vapor-phase conversion of RuO$_{4}$ and CO to RuO$_{3}$ and CO$_{2}$ via oxygen transfer by CCSD(T)//ωB97X-D3(BJ) (remark: the same calculation in ωB97M-V missed its lab check on transition metals' reaction enthalpies) => ΔH$_{r}$(T = 298 K) -147.4 kJ mol⁻¹
electron-induced dipolar dissociation of gaseous CF$_{3}$CH=CHF into F⁻ and CF$_{3}$CHCH⁺, parent molecule: (E)-1,3,3,3-tetrafluoropropene by PBE0-D3(BJ)//ωB97X-D3(BJ) (remark: not checked against measurements) => thermodynamic threshold energy at 0 K 11.36 eV